Formula, Symmetry, System, Functional, Remark, Result
Ti3SiB, "Cmcm, #63", at 2 GPa, PBEsol, doubtful: it relaxed to a cell whose proportions differ from the given one's by over 8%, density of states within about 0.2 eV of the Fermi energy 0.664 states/eV per atom
Co2Ga2Sn, "P-3m1, #164", -, HSE06, -, density of states within about 0.2 eV of the Fermi energy 0.453 states/eV per atom; G_Hill 63.58 GPa; isotropic Young's modulus in the Voigt–Reuss–Hill (VRH) scheme 166.9 GPa; C11 238.4 GPa; C12 106.4 GPa; C13 87.09 GPa
IrPt, R-3m, -, HSE06, -, density of states within about 0.2 eV of the Fermi energy 0.883 states/eV per atom; average band velocity magnitude at EF 6.904 10⁵ m/s
TiPt2S2Se4, "P-3m1, #164", -, vdW-DF3-opt2, -, density of states within about 0.2 eV of the Fermi energy 0.308 states/eV per atom
Re5Ga, Cmmm, -, r2SCAN, -, density of states within about 0.2 eV of the Fermi energy 0.886 states/eV per atom
W, -, -1.5% uniaxial strain along [110], HSE06, -, density of states within about 0.2 eV of the Fermi energy 0.284 states/eV per atom; average band velocity magnitude at EF 10.26 10⁵ m/s
HfV4Mo, "Cmmm, #65", -, HISS, -, density of states within about 0.2 eV of the Fermi energy 0.733 states/eV per atom
2H-NbSe2, P63/mmc, "+4.5% uniaxial strain along [1-100], other dimensions held", optB88-vdW, -, density of states within about 0.2 eV of the Fermi energy 1.043 states/eV per atom; E_strain 18.55 meV atom⁻¹; axial stress under uniaxial loading (tensile positive) 5.559 GPa